Calculated properties

compound  space group  functional  remark  result
orthorhombic Ca2Zn2Sn  Cmmm  DFT-r2SCAN  -  average volume per atom 23.6 Å³ per atom
triclinic C11H12FIN4O3  P1  r2SCAN+rVV10  -  calculated band gap E_g 3.11 eV
A-type dysprosia  -  DFT-r2SCAN  -  Dy–O nearest-neighbor distance 2.20 angstrom
triclinic Sr5Bi3O12  P-1  DFT-r2SCAN  -  second-order elastic constant C11 177 GPa; second-order elastic constant C12 91.5 GPa; second-order elastic constant C13 68.0 GPa; second-order elastic constant C22 192 GPa; second-order elastic constant C23 66.2 GPa; second-order elastic constant C33 190 GPa
cubic BaSrHfNbO6  F-43m  DFT-r2SCAN  -  Ba-site V_zz 0.00 ×10²¹ V/m²; Sr-site V_zz 0.00 ×10²¹ V/m²; Hf-site V_zz -0.04 ×10²¹ V/m²; Nb-site V_zz 0.00 ×10²¹ V/m²; O-site V_zz 0.82 ×10²¹ V/m²; O-site field-gradient asymmetry parameter 0.24
trigonal Sr3Al2VO9  P-3m1  DFT-r2SCAN  -  maximum sphere-projected spin moment 0.20 μ_B
trigonal ZrW3Fe8  P3m1  DFT-r2SCAN  -  formation energy from the elements 0.09 eV atom⁻¹
Na4Pu3HfTe8  R-3m  r2SCAN+rVV10  -  ρλ product along the least favorable axis 955 ×10⁻¹⁶ Ω m²; spin polarization of the current 100 %
MgZrRuIr  F-43m  DFT-r2SCAN  -  K_0 178 GPa
cubic EuNiAmSbO6  F-43m  r2SCAN+U  -  formation energy from the elements -2.33 eV atom⁻¹
rhombohedral KBa4Np3O12  R-3  r2SCAN+U  -  K-site V_zz -1.08 ×10²¹ V/m²; K-site field-gradient asymmetry parameter 0.00; absolute value of the nuclear quadrupole coupling constant of potassium 1.58 MHz; highest ν_NQR(K) 0.788 MHz
triclinic YNp2O6  P-1  r2SCAN+U  -  average QTAIM atomic volume of Y 12.2 Å^3; average QTAIM atomic volume of Np 14.9 Å^3; average QTAIM atomic volume of O 12.5 Å^3
orthorhombic ScPtSi  Pnma  DFT-r2SCAN  metallic, and in good metals electrons carry most of the heat  electronic part of the thermal conductivity at 300 K derived from the electrical resistivity via the W–F law 24 W/m-K; B/G ratio 2.39; longitudinal speed of sound 5.28 km s⁻¹; transverse speed of sound 2.74 km s⁻¹; average elastic wave velocity v_m 3.06 km s⁻¹; Debye temperature θ_D 358 K; κ_ph,min 0.92 W/m-K
orthorhombic CrAu14Sb  Amm2  DFT-r2SCAN  -  magnetization M 0.00 Bohr magnetons per atom
Ti2Pt3Zn2  R-3m  DFT-r2SCAN  -  unscreened free-carrier plasma energy ħω_p 2.75 eV; smallest principal value of unscreened ħω_p 2.28 eV; lowest plasmon energy 13.47 eV; solar absorptance at zero transmittance 47 %; light transmittance τ_v of a 10 nm layer 27 %; spectral width of the hyperbolic regime 0.00 eV
tetragonal WFe5Si4  P4/mmm  DFT-r2SCAN  -  average volume per atom 10.7 Å³ per atom
rhombohedral Sr2Ni2Cu15  R-3m  DFT-r2SCAN  -  plasma energy 4.34 eV; v_F,rms 5.00 ×10⁵ m/s; resistivity–mean free path product (ρλ) 13.9 ×10⁻¹⁶ Ω m²; plasma frequency along the direction where it is lowest 3.99 eV; max. plasma freq. 4.95 eV; resistivity × MFP along the best axis 11.3 ×10⁻¹⁶ Ω m²
monoclinic La6As2TeS3  C2/m  r2SCAN+rVV10  -  R(450 nm) 25 %; R(550 nm) 21 %; R(633 nm) 11 %; R(650 nm) 9 %
monoclinic Mg5InBi4  C2/m  r2SCAN+rVV10  -  average QTAIM atomic volume of Mg 8.9 Å^3; average QTAIM atomic volume of In 26.7 Å^3; average QTAIM atomic volume of Bi 55.5 Å^3
orthorhombic Co6NiPt5  Immm  DFT-r2SCAN  -  Bader partial charge averaged over Co sites 0.51 e; Bader partial charge averaged over Ni sites 0.10 e; Bader partial charge averaged over Pt sites -0.63 e
monoclinic KZrVO5  C2/c  r2SCAN shifted to the HSE06 gap  -  direct absorption edge (α = 1 μm⁻¹) 4.42 eV; calculated absorption threshold measured from the band-gap energy 0.42 eV; direct absorption edge (α = 10 μm⁻¹) 4.75 eV; direct absorption coefficient at 589 nm 0.00 per μm; theoretical maximum power conversion efficiency of a 0.5 μm thick solar cell from direct absorption 0.0 %
monoclinic Ca6Si2NH  P21/c  DFT-r2SCAN  -  H-site V_zz -0.012 ×10²¹ V/m²; H-site field-gradient asymmetry parameter 0.67; absolute value of the nuclear quadrupole coupling constant of hydrogen 0.0008 MHz; highest ν_NQR(H) 0.0008 MHz
tetragonal MoCr2Ge  P42/mmc  DFT-r2SCAN  -  imaginary part of the interband dielectric function at 0.5 eV 62; imaginary part of the interband dielectric function at 0.75 eV 43; imaginary part of the interband dielectric function at 1 eV 38; imaginary part of the interband dielectric function at 1.25 eV 34; imaginary part of the interband dielectric function at 1.5 eV 31; imaginary part of the interband dielectric function at 2 eV 24
tetragonal Cu2NiSi  P4/mmm  DFT-r2SCAN  -  imaginary part of the interband dielectric function at 0.5 eV 34; imaginary part of the interband dielectric function at 0.75 eV 12; imaginary part of the interband dielectric function at 1 eV 5.2; imaginary part of the interband dielectric function at 1.25 eV 7.7; imaginary part of the interband dielectric function at 1.5 eV 11; imaginary part of the interband dielectric function at 2 eV 15